Sc2GeTe4 [C2/m] by r2SCAN+rVV10 with the gap of HSE06, with independent particles → Im(ñ) of the film at 633 nm 1.02, film RI at 633 nm 5.34
ordered Mg0.25Zn0.75Te [I-42m] by r2SCAN with the gap of HSE06, with independent particles → Im(ñ) of the film at 633 nm 0.00, film RI at 633 nm 2.80